Calculated properties

TaW3Si8 in P4/mmm, No. 123; LDA (VWN); mean density of states in a window of roughly ±0.4 eV centred on EF 0.226 states/eV per atom
YCI, free-standing 2D crystal; AM05; mean density of states in a window of roughly ±0.4 eV centred on EF 0.233 states/eV per atom